Simulation summary

Q: What does DFT (r2SCAN) give for LaY$_{14}$Zr (space group No. 123)?
A: The shortest Y–Zr distance is 3.46 Å, the d$_{NN}$(Y–Y) is 3.51 Å and the shortest La–Y distance is 3.56 Å.

Q: What does DFT (r2SCAN) give for CaTaAs$_2$ (space group No. 166)?
A: The shortest Ta–As distance is 2.65 Å and the shortest Ca–As distance is 2.90 Å.

Task: estimate the DFT (r2SCAN) result for SrMg6Sn2 (space group P4/mmm).
Answer: shortest Mg–Sn distance 2.90 Å, d$_{NN}$(Mg–Mg) 3.18 Å and shortest Sr–Sn distance 3.60 Å

Q: What does DFT (r2SCAN) give for Cu$_9$Se$_8$ (space group No. 1)?
A: The shortest Cu–Se distance is 2.33 Å.

Task: estimate the DFT (r2SCAN) result for MnNbVSe$_4$ (space group No. 8).
Answer: shortest Nb–Se distance 2.52 Å, shortest V–Se distance 2.55 Å and shortest Mn–Se distance 2.62 Å

Q: What does DFT (r2SCAN) give for ScZnIn2 (space group Ama2)?
A: The shortest Zn–In distance is 2.92 Å and the shortest Sc–In distance is 2.96 Å.

Q: What does DFT (r2SCAN) give for NaCu3V4O12 (space group Im-3)?
A: The shortest V–O distance is 1.90 Å, the shortest Cu–O distance is 1.96 Å and the shortest Na–O distance is 2.57 Å.

Task: estimate the r²SCAN+rVV10 result for Ba2Mg2Sb3 (space group C2/m).
Answer: shortest Mg–Sb distance 2.82 Å, d$_{NN}$(Sb–Sb) 2.86 Å and shortest Ba–Sb distance 3.47 Å

Q: What does DFT (r2SCAN) give for potassium metal (space group No. 63)?
A: The d$_{NN}$(K–K) is 4.76 Å.

Q: What does DFT (r2SCAN) give for FeNiIr (space group No. 44)?
A: The shortest Fe–Ir distance is 2.58 Å and the shortest Ni–Ir distance is 2.58 Å.

Q: What does DFT (r2SCAN) give for Sc2Zn3Al3 (space group Pmmm)?
A: The shortest Sc–Zn distance is 2.86 Å, the shortest Zn–Al distance is 2.86 Å and the d$_{NN}$(Al–Al) is 2.87 Å.

Task: estimate the DFT (r2SCAN) result for Co2N (space group P-31m).
Answer: shortest Co–N distance 1.88 Å